Computed values

crystal & system & theory & remark & Cl Bader charge (ground state) [e] & Bader charge on Cl in the core-hole state, including the charge of the hole [e] & number of electrons gained by the adsorbate on core-hole formation from Bader analysis, which overestimates the charge transfer & difference between the highest and lowest initial-state Cl 2p3/2 shifts of like atoms [eV] \\
\hline
bare Si(100) slab with p(2×2) dimer buckling & Cl atom (bonded to B; one of 3 alike) of intact adsorbed BCl3, adsorbed at a surface density of 0.85 × 10¹⁴ per cm² & r2SCAN on r2SCAN+rVV10 geometries & at best metastable, as a reacted form is lower & -0.70 & 0.01 & 0.43 & 0.17 \\